Computed values

Calculations on H_i in monoclinic VNaO2F2 [P21, #4] (at the defect's most favorable μ limit) with r2SCAN with HSE06 band edges (remark: further charges may be stable) yield a defect formation enthalpy with the Fermi energy at midgap of -0.70 eV. With r2SCAN with HSE06 band edges, we obtain for S on O's site in Ta2O5 [Cm] (site 2a at 0.59 0 0.37, in the growth that favours it most) (remark: further charges may be stable) a defect formation enthalpy with the Fermi energy at midgap of 0.10 eV. With r2SCAN with HSE06 band edges, we obtain for Ba on Zn's site in BaZn2Si2O7 [Cmcm] (in the growth that favours it most) a defect formation enthalpy with the Fermi energy at midgap of 2.14 eV. With r2SCAN with HSE06 band edges, we obtain for Nb_Zr in tetragonal ordered PbZr0.5Ti0.5O3 [P4mm, #99] (at the defect's most favorable μ limit) (remark: further charges may be stable) a defect formation enthalpy with the Fermi energy at midgap of -0.43 eV. With r2SCAN with HSE06 band edges, we obtain for F_O in triclinic V8BaO21 [P-1, #2] (Wyckoff 2i, x = 0.32, y = 0.69, z = 0.74, growth conditions giving the defect its lowest formation energy) (remark: further charges may be stable) a defect formation enthalpy with the Fermi energy at midgap of -1.23 eV. Calculations on W_Nb in monoclinic NbMg2N3 [C2/c, #15] (at the defect's most favorable μ limit) with r2SCAN with HSE06 band edges (remark: further charges may be stable) yield a defect formation enthalpy with the Fermi energy at midgap of -0.03 eV. Calculations on N_O in orthorhombic inverse perovskite Sr3SiO (at the defect's most favorable μ limit) with r2SCAN+rVV10 with HSE06 band edges yield a defect formation enthalpy with the Fermi energy at midgap of 0.07 eV. Calculations on Zn_i in orthorhombic ZnCd2O3 [Imm2, #44] (at the defect's most favorable μ limit) with r2SCAN with HSE06 band edges (remark: further charges may be stable) yield a defect formation enthalpy with the Fermi energy at midgap of -0.85 eV. Calculations on a vanadium-for-germanium substitution in sillenite-type Bi12GeO20 (at the defect's most favorable μ limit) with r2SCAN with HSE06 band edges (remark: further charges may be stable) yield a defect formation enthalpy with the Fermi energy at midgap of -1.14 eV. Calculations on Sb_Sc in double perovskite ScSr2SbO6 [P21/c, #14] (at the defect's most favorable μ limit) with r2SCAN with HSE06 band edges (remark: further charges may be stable) yield a defect formation enthalpy with the Fermi energy at midgap of 0.52 eV. Calculations on Ho on La's site in La3CoWO6S3 [P63/m] (in the growth that favours it most) with r2SCAN with HSE06 band edges yield a defect formation enthalpy with the Fermi energy at midgap of 0.68 eV. With r2SCAN with HSE06 band edges, we obtain for K on Ba's site in BaZn2O3 [Immm] (in the growth that favours it most) (remark: further charges may be stable) a defect formation enthalpy with the Fermi energy at midgap of -0.36 eV. With r2SCAN+rVV10 with HSE06 band edges, we obtain for S_N in triclinic CuC3NH4I [P-1, #2] (in equilibrium with the competing phases the host would decompose into) a defect formation enthalpy with the Fermi energy at midgap of 1.10 eV. With r2SCAN with HSE06 band edges, we obtain for W_Ta in monoclinic TaLaBa2O6 [P21/c, #14] (at the defect's most favorable μ limit) (remark: further charges may be stable) a defect formation enthalpy with the Fermi energy at midgap of -0.83 eV. With r2SCAN with HSE06 band edges, we obtain for U_i in orthorhombic UO2Cl2 [Pnma, #62] (in equilibrium with the competing phases the host would decompose into) (remark: further charges may be stable) a defect formation enthalpy with the Fermi energy at midgap of 2.21 eV. With r2SCAN with HSE06 band edges, we obtain for Sb_Ge in scheelite-type ZrGeO4 (at the defect's most favorable μ limit) (remark: further charges may be stable) a defect formation enthalpy with the Fermi energy at midgap of 0.68 eV. Calculations on Eu replacing Sc in ScWN₃ [R3c, #161] (in equilibrium with the host's decomposition products) with r2SCAN with HSE06 band edges yield a defect formation enthalpy with the Fermi energy at midgap of 0.70 eV. With r2SCAN with HSE06 band edges, we obtain for Ge_Al in alpha-Al2O3 [R-3c, #167] (at the defect's most favorable μ limit) a defect formation enthalpy with the Fermi energy at midgap of 0.95 eV. With r2SCAN with HSE06 band edges, we obtain for Cu on Bi's site in BiCuW2O8 [P-1] (in the growth that favours it most) (remark: further charges may be stable) a defect formation enthalpy with the Fermi energy at midgap of -0.23 eV. Calculations on Cl_O in monoclinic Zn4O9As2 [P21/c, #14] (lattice site 4e (0.49, 0.17, 0.01), growth environment where the defect forms most readily) with r2SCAN with HSE06 band edges yield a defect formation enthalpy with the Fermi energy at midgap of -0.24 eV. With r2SCAN with HSE06 band edges, we obtain for Tm on Hf's site in Hf2(CN2)N2 [P-3m1] (in equilibrium with the phases into which the crystal would decompose) a defect formation enthalpy with the Fermi energy at midgap of 0.69 eV. Calculations on Al_C in tetragonal CaC2 [I4/mmm, #139] (at the defect's most favorable μ limit) with r2SCAN with HSE06 band edges (remark: further charges may be stable) yield a defect formation enthalpy with the Fermi energy at midgap of -1.07 eV. With r2SCAN with HSE06 band edges, we obtain for Si_In in cubic In2Ca3Si3O12 [Ia-3d, #230] (at the defect's most favorable μ limit) (remark: further charges may be stable) a defect formation enthalpy with the Fermi energy at midgap of 0.86 eV. With r2SCAN with HSE06 band edges, we obtain for Nb_Cu in monoclinic Nb13CuO33 [C2/m, #12] (at the defect's most favorable μ limit) (remark: further charges may be stable; By its imaginary polar vibration the perfect crystal would distort at 0 K, and these numbers are for the undistorted form) a defect formation enthalpy with the Fermi energy at midgap of 3.14 eV.